compound  symmetry  case  functional  remark  surface energy σ [J/m^2]
monoclinic Ge₂RhSm₂(001)  C2/m  -  r2SCAN  -  1.1
hexagonal Ni₂Sc₃Zn₃(202̄1)  P6̄2m  treated as non-magnetic  r2SCAN  -  1.4
Li2AgF5  C2/c  (001) surface  r2SCAN  perhaps lowered by a distortion  0.3
orthorhombic I₂SeTl₄(151)  Cmce  -  r2SCAN+rVV10  perhaps lowered by a distortion  0.2
monoclinic As₂Mn₃O₈(104̄)  P2₁/c  -  r2SCAN+U  -  0.5
monoclinic KNiS₃Ti(110)  P2₁/m  -  r2SCAN  -  0.4
AgBi5S8  C2/m  (20-3) surface  r2SCAN  may be polar  0.4
rhombohedral BiSbTe₄Tl₂(0001)  R3̄m  -  r2SCAN+rVV10  -  0.3
hexagonal ErHPb(101̄1)  P6̄m2  -  r2SCAN+rVV10  -  1.2
AlCu₂Mn Heusler alloy(110)  Fm3̄m  -  r2SCAN  -  1.6
trigonal Cu₂OsSc₃(0001)  P3̄m1  -  r2SCAN  -  1.4
Ag2CdGeTe4  I-4  (213) surface  r2SCAN+rVV10  may be polar  0.5
orthorhombic MnNi₅(131)  Cmmm  -  r2SCAN  -  2.1
hexagonal InNi₅(101̄0)  P6/mmm  -  r2SCAN  -  1.7
cubic GaLa₁₂Ni₆(321)  Im3̄  treated as non-magnetic  r2SCAN  -  0.9
Th2TiAl3  R-3m  (10-11) surface  r2SCAN  -  1.5